{"formula": "Zr3GeB", "sg": "Cmcm", "xc": "DFT-r2SCAN", "modulus of elasticity in shear [GPa]": 71.6, "modulus of elasticity in tension [GPa]": 182, "Poisson's coefficient ν": 0.27, "D_calc [g/cm3]": 6.48, "bulk modulus −V(∂P/∂V) [GPa]": 129, "universal anisotropy index A^U": 1.6}